{"compound": "aluminium nitride", "system": "(H_i + Li_Al) complex, charge +1, spin 1, about Cs symmetry, nucleus: N with 3 Al at 1.90 to 1.94 Å and 1 Li at 2.03 Å, with the most spin, mean of 2 alike", "method": "HSE06", "remark": "the ground state is unsure", "PAW-sphere p spin population of the atom [electrons]": 0.497}
{"compound": "m-hafnium(IV) oxide", "system": "(Cu_i + Lu_Hf) complex, charge +1, spin 1/2, about C1 symmetry, nucleus: O with 1 Cu at 1.92 Å and 3 Hf at 2.14 to 2.21 Å, 1.92 Å from the atom with the most spin", "method": "HSE06", "PAW-sphere p spin population of the atom [electrons]": 0.077}
{"compound": "alpha-aluminum(III) oxide", "space_group": "R-3c", "system": "(Ge_Al + Ge_Al) complex, charge -1, spin 1/2, about C1 symmetry, nucleus: O with 3 Al at 1.83 to 1.94 Å and 1 Ge at 2.05 Å, 2.05 Å from the atom with the most spin", "method": "HSE06", "remark": "this charge is never the stable one", "PAW-sphere p spin population of the atom [electrons]": 0.096}
{"compound": "monoclinic zirconium(IV) oxide", "space_group": "P21/c", "system": "(Sc_Zr + Cl_O) complex, charge +1, spin 1/2, on the O site with 3 Zr at a mean 2.09 Å, about C1 symmetry, nucleus: O with 4 Zr at 2.16 to 2.27 Å, 2.82 Å from the atom with the most spin", "method": "HSE06", "remark": "this charge is never the stable one", "PAW-sphere p spin population of the atom [electrons]": 0.017}
{"compound": "ordered Hf0.5Zr0.5O2", "space_group": "Pc", "system": "(W_Hf + Ga_Hf) complex, polar orthorhombic phase, Hf and Zr in alternate (001) planes, charge -2, spin 3/2, about C1 symmetry, nucleus: O with 1 Hf at 2.03 Å and 2 Zr at 2.03 to 2.15 Å, 2.86 Å from the atom with the most spin", "method": "HSE06", "PAW-sphere p spin population of the atom [electrons]": 0.009}
{"compound": "α-quartz SiO2", "space_group": "P3221", "system": "Al on Si's site next to interstitial Na, charge +1, spin 1/2, about C1 symmetry, nucleus: O with 2 Si at 1.61 to 1.62 Å, 4.97 Å from the atom with the most spin", "method": "HSE06", "remark": "HSE06, which gave the structure, may spread the hole too far", "PAW-sphere p spin population of the atom [electrons]": 0.009}
{"compound": "beta-gallium sesquioxide", "space_group": "C2/m", "system": "(Ca_Ga + Al_Ga) complex, charge +1, spin 1, on the Ga site with 6 O at a mean 2.00 Å and the Ga site with 6 O at a mean 2.00 Å, about C1 symmetry, nucleus: O with 2 Ga at 1.87 to 1.88 Å and 1 Al at 1.90 Å, 5.41 Å from the atom with the most spin", "method": "HSE06", "PAW-sphere p spin population of the atom [electrons]": 0.071}